r²SCAN+rVV10//rev-vdW-DF2 predicts that the reaction Ni(Me-amd)* → Ni* + Me-amd* on Si-terminated NiSi2(111) precovered with 5.2 Cl per nm² (1.15 nm² cell, Me-amd: N,N'-dimethylacetamidinate) (remark: the same calculation in rev-vdW-DF2 missed its lab check on clean surfaces' barriers) has an activation barrier from the adsorbed reactant of 1.72 eV and a reverse activation barrier from the separately adsorbed products of 1.93 eV. r²SCAN+rVV10//rev-vdW-DF2 predicts that the reaction Ti(CH3)2Cp2* → Ti(CH3)Cp2* + CH3* on Si-terminated C54-TiSi2(111) precovered with 7.7 CH3 per nm² (surface cell area 1.82 nm²) (remark: the same calculation in rev-vdW-DF2 missed its lab check on clean surfaces' barriers; the surface itself rearranges) has an activation barrier from the adsorbed reactant of 1.14 eV, an energy of the transition state relative to the gas-phase reactant of 0.52 eV and an energy of the transition state less that on the clean surface, both relative to the gas of 1.14 eV. r²SCAN+rVV10//rev-vdW-DF2 predicts that Br atom transfer from adsorbed SiH2Br to the Si-terminated Mo5Si3(110) surface, leaving SiH2* (remark: the same calculation in rev-vdW-DF2 missed its lab check) has an activation barrier from the adsorbed reactant of 0.79 eV. r²SCAN+rVV10//rev-vdW-DF2 predicts that the reaction RhH(PF3)4* → Rh(PF3)4* + H* on Rh(111) precovered with 1.9 PF3 per nm² (1.57 nm² cell) (remark: the same calculation in rev-vdW-DF2 missed its lab check on clean surfaces' barriers; the slab's lower magnetic state isn't used) has an activation barrier from the adsorbed reactant of 0.12 eV and an energy of the transition state relative to the gas-phase reactant of -2.90 eV. RPBE//rev-vdW-DF2 predicts that the dissociation step *MoO(OH)I2 → *MoOI2 + *OH on the (111) facet of Mo has an activation barrier from the adsorbed reactant of 0.23 eV. rev-vdW-DF2 gives the reaction Hf(N(CH3)2)2(NH3)(Cp)* → Hf(N(CH3)2)(NH3)(Cp)* + N(CH3)2* on Hf/N-terminated HfN(100) (remark: this method missed its lab check; the barrier may be too low, as DFT didn't follow the whole path) an activation barrier from the adsorbed reactant of 0.84 eV. r²SCAN+rVV10//rev-vdW-DF2 gives the reaction Ti(NH3)CpCl* → Ti(NH3)(Cp)* + Cl* on N/Ti-terminated TiN(100) (remark: the same calculation in rev-vdW-DF2 missed its lab check; the top lies below the separated reactants or products) an activation barrier from the adsorbed reactant of 0.75 eV. rev-vdW-DF2 predicts that the reaction CH3C(CH3)NCHCH* → CH3C(CH3)N* + C2H2* on Al-terminated Ni2Al3(10-11) (remark: this method missed its lab check) has an activation barrier from the adsorbed reactant of 0.93 eV. RPBE//rev-vdW-DF2 predicts that the reaction Ru(CH3)(CO)2* → Ru(CO)2* + CH3* on Ru(0001) (remark: a ligand is bound by another atom than usual) has an activation barrier from the adsorbed reactant of 0.58 eV. rev-vdW-DF2 predicts that the reaction CH3NCH2* → CH3NCH* + H* on Co/Si-terminated CoSi2(110) (remark: this method missed its lab check) has an activation barrier from the adsorbed reactant of 0.56 eV and an energy of the transition state relative to the gas-phase reactant of -1.33 eV. RPBE//rev-vdW-DF2 gives the reaction Al(CH3)F* → AlF* + CH3* on Pt(111) (remark: a bond is so stretched that an adsorbate may be little more than its pieces; the top lies below the separated reactants or products) an activation barrier from the adsorbed reactant of -0.01 eV. optB88-vdW//rev-vdW-DF2 gives Ni(PF3)4* ⟶ Ni(PF3)3* + PF3* on Ni/Si-terminated NiSi(111) with an Cl areal density of 5.2 atoms per nm² (surface cell area 1.54 nm²) (remark: the same calculation in rev-vdW-DF2 missed its lab check on clean surfaces' barriers; the barrier may be too high, as the path starts above the reactants' lowest state; the layer rearranges into a higher form than its reference, and a lower one may exist; the search may have missed a lower arrangement of the layer) an activation barrier from the adsorbed reactant of 1.53 eV and an energy of the transition state relative to the gas-phase reactant of 0.76 eV. rev-vdW-DF2 predicts that the reaction Ru(chd)(CO)3* → Ru(chd)(CO)2* + CO* on Al-terminated RuAl(100) precovered with 1.9 CH3CH(CH2)CH3 per nm² (1.61 nm² cell, chd: 1,3-cyclohexadiene) (remark: this method missed its lab check on clean surfaces' barriers; DFT didn't follow the whole path) has an activation barrier from the adsorbed reactant of 0.38 eV and an energy of the transition state less that on the clean surface, both relative to the gas of -0.18 eV. RPBE//rev-vdW-DF2 gives dissociation of adsorbed Ni(CO) into adsorbed Ni and adsorbed CO on Al/Ni-terminated NiAl(110) precovered with 4.3 Al(CH3)/nm² (surface cell area 0.94 nm²) (remark: the barrier may be too high, as the path starts above the reactants' lowest state) an activation barrier from the adsorbed reactant of 1.90 eV, a reverse activation barrier from the separately adsorbed products of 1.29 eV and an energy of the transition state less that on the clean surface, both relative to the gas of -0.36 eV. r²SCAN+rVV10//rev-vdW-DF2 predicts that the reaction ZrF* → Zr* + F* on Al-terminated D023-ZrAl3(110) (remark: the same calculation in rev-vdW-DF2 missed its lab check) has an activation barrier from the adsorbed reactant of 1.47 eV. optB88-vdW//rev-vdW-DF2 predicts that the reaction SiH4* → SiH3* + H* on Co/Si-terminated CoSi(100) precovered with 1.3 iPr-amd per nm² (1.56 nm² cell, iPr-amd: N,N'-diisopropylacetamidinate) (remark: the same calculation in rev-vdW-DF2 missed its lab check on clean surfaces' barriers; it may split as it lands; the saddle has no imaginary mode on a rigid slab; the saddle is mainly another motion than the bond's breaking) has an activation barrier from the adsorbed reactant of 0.08 eV.